Computed values

When AuCl (aurous chloride) in P42/ncm is calculated with r2SCAN+rVV10, the volume is 24.3 Å³/atom.

We ran r2SCAN meta-GGA on Li2LuPd2 in I4/mmm and found that its volume is 17.4 Å³/atom.

We ran DFT (PBEsol) on YBiTe in P4/nmm and found that its volume is 28.8 Å³/atom.

We ran r2SCAN+rVV10 on HfS2 (hafnium(IV) sulfide) in R-3m and found that its volume is 22.9 Å³/atom.

We ran r2SCAN meta-GGA on Zr2Al in I4/mcm and found that its volume is 21.0 Å³/atom.

When Ca3Ru(CN)4 in P-1 is calculated with DFT-LDA, the volume is 14.2 Å³/atom.

When Cs4Sn2Te7 in C2/c is calculated with r2SCAN+rVV10, the volume is 45.6 Å³/atom.

When Mg2Ti3B2O4 in P-6m2 is calculated with HSE06 hybrid DFT, the volume is 9.1 Å³/atom.